Simulation summary

According to ωB97X, Pd substituting for Si in chalcopyrite MgSiAs2 (I-42d) (1 in 16) has a total spin moment per cell of 2 Bohr magnetons and a highest spin moment of any atom of 0.398 Bohr magnetons.
According to GGA-PBEsol, ordered AgBS0.5Se1.5 (#5) has a Debye temperature (elastic) of 256.9 K.
At the PET-OMAD-S (machine-learned potential) level, K2LiAlP2 (#72) shows a G_Hill of 21.96 GPa, a Young's modulus (Voigt–Reuss–Hill average) of 52.94 GPa, a polycrystalline Poisson's ratio ν (Hill average) of 0.206, a longitudinal wave velocity of the polycrystalline aggregate of 5.259 km/s, a S-wave velocity of the polycrystalline material of 3.201 km/s and a Debye temperature (elastic) of 373.0 K.
At the r²SCAN+rVV10 level, a (110)-oriented surface of TiTaNiAu (#99) (slab thickness = 9.0 Å) shows a DOS near EF (about ±0.2 eV) of 0.770 states/eV per atom.
At the r²SCAN level, a (100)-oriented surface of Ba2CuO3 (#71) (slab thickness = 5.6 Å) (remark: doubtful) shows a DOS near EF (about ±0.2 eV) of 0.322 states/eV per atom.
According to r²SCAN, Ta3W3Al2 (R32) has a DOS near EF (about ±0.4 eV) of 0.836 states/eV per atom.
According to GGA-PBEsol, a (110)-oriented surface of V9Mo (#12) (slab thickness = 8.0 Å) has a DOS near EF (about ±0.2 eV) of 1.440 states/eV per atom.
At the GGA-PBEsol level, a substitutional manganese impurity at the scandium site in Sc2CdSe4 (#141) (substituted fraction x = 1/8) (remark: doubtful: the moment doesn't fit the electron count, so bands are partly filled on this k-mesh) shows a total spin moment per cell of 3.889 Bohr magnetons and a highest spin moment of any atom of 3.645 Bohr magnetons.
According to r²SCAN, the (010) surface of Pb2FeBiO6 (C2/m) (11.3 Å film) (remark: not the ground state) has an average nearest-neighbor distance of 1.999 Å, a height difference between the highest and lowest nuclei in the film of 10.86 Å and a minimum interatomic distance of 1.658 Å.
According to EAM (force field), ordered Mo0.5W0.5PdPt (#25) has a maximum zone-centre vibrational frequency of the computational cell of 188.8 cm⁻¹ and an alloy formation enthalpy from the Pmmn parent compounds MoWPt4 and MoWPd4 of 11.62 meV/atom.
At the HSE level, a neutral vacancy on the copper sublattice in Hf3AuCu2Zn3 (#157) (supercell size: 27 atoms, reference: pure elements) (remark: doubtful: it includes the strain energy of another functional's geometry) shows a ΔEf of 1.82 eV.
At the HSE level, ordered In0.75Ga0.25N (#8) shows a calculated largest energy gap near the Fermi level of 1.061 eV and a calculated gap between the highest occupied and lowest unoccupied levels of 1.061 eV.